DFT results

1. Ca2InGa (space group P4/mmm): r²SCAN resistivity times mean free path along worst axis 16.8 ×10⁻¹⁶ Ω m²
2. HfZrTiNi4As4 (space group Pm): r²SCAN states at the Fermi level per eV per atom of its element (Hf 5d) 0.20, states at the Fermi level per eV per atom of its element (Zr 4d) 0.23, states at the Fermi level per eV per atom of its element (Ti 3d) 0.39, states at the Fermi level per eV per atom of its element (Ni 3d) 0.16, states at the Fermi level per eV per atom of its element (As 4s) 0.005, states at the Fermi level per eV per atom of its element (As 4p) 0.063
3. La2MgSi2 (space group P4/mbm): r²SCAN nearest neighbours (Si–Si) 2.40 Å, nearest neighbours (Mg–Si) 3.04 Å, nearest neighbours (La–Si) 3.15 Å
4. Ba4Mg3In (space group P4/mmm): r²SCAN interband ε2 (0.5 eV) 57, interband ε2 (0.75 eV) 42, interband ε2 (1 eV) 18, interband ε2 (1.25 eV) 14, interband ε2 (1.5 eV) 12, interband ε2 (2 eV) 14
5. CaSn2N2 (space group R-3m): r2SCAN+rVV10 shear modulus 25.8 GPa, Young's modulus 65.2 GPa, Poisson ratio 0.27, density 5.56 g/cm³, hydrostatic bulk modulus 33.2 GPa, universal anisotropy index 7.9
6. Li3MnAl2O6 (space group P-1): r2SCAN+U hole mass (at 27° from b) 5.1 m_e, hole mass (at 16° from c) 7.0 m_e, hole mass (at 21° from the normal to the bc plane) 12 m_e
7. Rb2NaBiF6 (space group Fm-3m): r²SCAN electrons per atom (filled shells, F 2p) 5.7, band centre from the valence band top (filled shells, F 2p) -2.66 eV
8. Nb10Ge6S (space group P-31m): r²SCAN electrons per atom (filled shells, Nb 4d) 4.3, band centre from the Fermi level (filled shells, Nb 4d) -2.79 eV, electrons per atom (filled shells, Ge 4s) 1.2, band centre from the Fermi level (filled shells, Ge 4s) -9.82 eV, electrons per atom (filled shells, Ge 4p) 2.8, band centre from the Fermi level (filled shells, Ge 4p) -3.85 eV